Simulation summary

Formula  Space group  Method  Shear modulus μ [GPa]  Elastic modulus [GPa]
Ti4TcSi3  I4/mcm, no. 140  DFT (r2SCAN)  122  297